At the LDA level, the (010) surface of α-HGaO2 (space group Pnma) (4.5 Å film) shows an ionization potential of 8.75 eV. According to WC, an isolated sheet of SnHfS₃Se (remark: doubtful: it includes the strain energy of another functional's geometry) has an energy of mixing from Sn2S3Se and Hf2S3Se as such sheets of 60.42 meV/atom. At the SevenNet-l3i5 (machine-learned potential) level, the (001) surface plane of rock-salt tin antimonide (space group Fm-3m) (6.1 Å thick layer) shows a surface energy of 0.12 J/m2. According to PBE, I substituting for S in Li2Mg3As2S (space group P4/mmm) (1 in 4) (remark: doubtful) has a substitution energy of 1.73 eV. According to PET-OMat-S (machine-learned potential), the (010) surface of FeCu4Al5 (space group C2/m) (4.0 Å film) has a surface energy of 1.36 J/m2. At the PBEsol level, CaAl2SnO6 (space group R-3) shows a static dielectric constant of 9.0. According to PBE, the (100) surface plane of GeTiO₄ (space group Cmmm) (6.5 Å thick layer) has an electron affinity of 5.34 eV. According to PBE, the (10-10) surface plane of ZrHf₂CN₂ (space group P-3m1) (11.3 Å thick layer) has a density of states within about 0.2 eV of the Fermi level of 0.282 states/eV per atom. At the PBEsol level, the (11-20) surface plane of InCdScO₄ (space group R3m) (8.5 Å thick layer) shows an ionization potential of 5.43 eV. At the PBE level, a neutral O vacancy (site 2 of 2) in WO3 (space group P4/mmm) (under -1% of biaxial strain in the (001) plane, 32-atom cell) (remark: doubtful) shows a net spin moment of the cell of 0.378 μB and a largest spin moment on one atom of 0.071 μB. At the PBE0@PBE level, an isolated sheet of MoWS₂Te₂ (space group Cm) (layer count 1) shows a calculated smallest direct gap of 2.603 eV. According to PBE, Sn₂VNb₅ (space group P-4m2) has an energy of mixing from V3Sn and Nb3Sn in the Pm-3n structure of 21.51 meV/atom. At the PBE level, NiPt₂Pd (space group Pmmm) shows a lattice constant a of 2.750 Å, a lattice constant b of 3.804 Å, a lattice constant c of 5.539 Å, a density of 15.91 g/cm³, a mean distance to the nearest neighbour of 2.688 Å and a shortest distance between two atoms of 2.653 Å. According to PBEsol, the (010) surface plane of VScGe₂Si₂ (space group Amm2) (3.6 Å thick layer) has a work function of 4.18 eV. According to PET-OMat-S (machine-learned potential), Ni6PGaSn (space group P-6) has a formation energy of -0.34 eV/atom. According to PBE+D3(BJ), TaMoSe₂S₂ (space group P-6m2) has a lattice constant a of 3.285 Å and a lattice constant c of 12.36 Å.